Calculated properties

| Formula | Case | Method | Remark | ω_harm [cm^-1] |
|---|---|---|---|---|
| OH-terminated α-cristobalite SiO2(101) with 4.9 single Si-OH groups per nm² | band of the O-H stretch of hydrogen-bonded OH bonded to Si (the higher in wavenumber of 2 such; one mode per cell) at the reacting site after the step Si-O-H* + HfCl4 → Si-O-HfCl3* + HCl (earlier: SiCl4 binds at O-H and loses Cl as HCl, then H2O replaces the grafted group's Cl with OH, releasing HCl (three times)), slab model with a cell area of 1.6 nm² | rev-vdW-DF2 | such values missed their lab check in r2SCAN+rVV10; the product may have lower forms | 3410 |